First-principles data

SCAN+rVV10 run on KAs4O6Cl in P6/mmm finished: theoretical energy gap = 3.86 eV
hybrid DFT (HSE06) run on CdCl₆RhTl in P312, biaxial ε_∥ = -0.5%, (10-10) plane finished: average volume per atom = 29.1 Å³/atom